Crystal & Space group & System & Functional & Mean density of states in a window of roughly ±0.4 eV centred on E$_F$ [states/eV per atom] \\
\hline
NiAl (nickel monoaluminide) & No. 141 & neutral Al vacancy, 36-atom supercell & r2SCAN & 0.367 \\
Hf$_2$Pd$_9$Sn & No. 123 & Au substitutional on Pd (site 1 of 4), 1 in every 18 substituted & LDA & 0.248 \\